DFT results

| crystal | system | theory | remark | core-level Ir 4f7/2 binding energy (from the Fermi level, calibrated to one measured line) [eV] | core-level Ir 4f7/2 binding-energy shift (relative to the substrate's own line) [eV] |
|---|---|---|---|---|---|
| pristine Ir(111) | surface Ir atom (bonded to 9 Ir, and to O of the adsorbate; 0.1 Å above the adsorbate-free surface's top heavy atom; one of 3 alike) beside the adsorbed product of the step OMe* → O* + CH3* (earlier: OMe is adsorbed alone), adsorbed at an areal density of 0.98/nm² | PBEsol ΔSCF on r²SCAN+rVV10 geometries | the product may have lower forms | 60.59 | -0.22 |